A Ga atom (bonded to 4 O; 3.91 Å from the defect) at an O vacancy (charge 0; the missing O was bonded to 3 Ga; nearest metals Ga at 1.3 Å, Ga at 1.8 Å, Ga at 2.9 Å, Zn at 3.4 Å and Ga at 3.5 Å) in a-GaZnO (Ga:Zn = 2:1) was studied in r2SCAN (remark: such values missed their lab check; a learned potential made the glass; includes a lasting rearrangement of the glass; the sign means little, as η is near 1), where its ⁷¹Ga quadrupolar coupling constant C_Q equals 10.0 MHz and its asymmetry ηQ of the quadrupole coupling tensor equals 0.98.